When Cd3Zn2Te5 in I-4m2 is calculated with DFT-HSE06 (remark: without LO-TO splitting), the top optical phonon is 185 cm-1.

We ran DFT-PBEsol on TaTi3C2N2 in P-6m2, hexagonal (remark: without LO-TO splitting) and found that its top optical phonon is 757 cm-1.

We ran MACE-MPA-0 (machine-learned potential) on AgIrS2 in R-3m, rhombohedral (remark: without LO-TO splitting) and found that its top optical phonon is 340 cm-1.

We ran PET-OMat-S (machine-learned potential) on AgCu2InS4 in I-42m, tetragonal (remark: without LO-TO splitting) and found that its top optical phonon is 307 cm-1.

We ran DFT-PBEsol on Au2CdSiTe4 in I-42m, tetragonal (remark: without LO-TO splitting) and found that its top optical phonon is 328 cm-1.

When CuGePSe in R3m, rhombohedral (at the lattice parameters of CuGePS) is calculated with SevenNet-0 (machine-learned potential) (remark: without LO-TO splitting), the top optical phonon is 318 cm-1.

We ran rVV10 on TeOH2 in Pca2_1, orthorhombic (remark: without LO-TO splitting) and found that its top optical phonon is 1794 cm-1.

When Sn2Si2Ge in R3m, rhombohedral (-2.4% [0001] uniaxial strain) is calculated with DFT-r2SCAN (remark: without LO-TO splitting), the top optical phonon is 419 cm-1.